Calculated properties

[an independent-particle absorption spectrum (r²SCAN, shifted to HSE06's gap)] KSb3Te2 in P-3m1, gap: HSE06, wavelength: 589, thickness: 30: theoretical energy of the absorption threshold above the fundamental gap = 0.00 eV, index of refraction at 589 nm = 4.89, birefringence at 589 nm = 1.954